Calculated properties

Formula	Case	Method	Remark	Electric quadrupole interaction constant C_Q(⁶⁷Zn) [MHz]
glassy InGaZnO4	Zn atom (bonded to 4 O; 3.39 Å from the defect) at an O vacancy holding one H (charge -1; as H on metal; the missing O was bonded to 2 Ga and 1 Zn; nearest metals Ga at 1.9 Å, Zn at 2.1 Å, Ga at 2.7 Å, Ga at 3.1 Å and Zn at 3.4 Å)	HSE06 on r²SCAN geometries	such values missed their lab check; a learned potential made the glass; it may ionize in a larger cell; metals trap two of the electrons, and in HSE06 such forms are almost never as stable as charge +1	26.6